First-principles data

| crystal | symmetry | case | method | remark | result |
|---|---|---|---|---|---|
| As1 Cs2 N1 O6 | No. 25 | - | PBEsol | doubtful | hole eff. mass (directional harmonic avg.) 9.271 mₑ |
| Hg1 I1 In1 | No. 216 | - | SevenNet-l3i5 (machine-learned potential) | - | V/N 45 A^3/atom |
| Ga2Hf2O7 | C2/m | - | LDA | - | calculated minimum direct band gap 2.801 eV |
| F6 Mg1 Pb1 | No. 225 | - | HSE06 | - | theoretical density 4.346 g/cc; mean nearest-neighbour (NN) spacing 1.994 angstrom; cell parameter a 8.083 angstrom; mean distance between the lead site and the 6 closest atoms 2.056 angstrom |
| Al1 C4 Ta1 Ti6 | No. 187 | - | PBEsol | - | D(E) averaged from about 0.4 eV below to about 0.4 eV above E_F 0.466 states/eV per atom |
| Al1 Ga2 Pd1 Sr2 | No. 187 | - | HSE06 | - | heat of formation -0.5 eV per atom |
| Se1 Si1 Th1 | No. 139 | - | PET-MAD-S 1.6 (machine-learned potential) | - | V/N 24 A^3/atom |
| Ga2 Mn1 Ni3 | No. 164 | +0.75% equibiaxial strain in (0001) | MS-PBEl | - | net magnetic moment μ 0.7 μB/atom |